First-principles data

CaInLa₂O [P4/mmm] | r²SCAN+rVV10 | unscreened plasma energy of free electrons: 2.99 eV | least unscreened plasma energy over polarisations: 2.43 eV | lowest plasmon: 3.98 eV | width of clear window above plasmon: 0.00 eV | plasmonic quality −ε1/ε2 at 633 nm: 0.08 | sunlight absorbed by an opaque piece: 47 %
C₁₇H₁₄BrMnN₂O₄S [P1̄] | r²SCAN+rVV10 | electrons per atom (filled shells, Br 4p): 5.5 | band centre from the valence band top (filled shells, Br 4p): -1.43 eV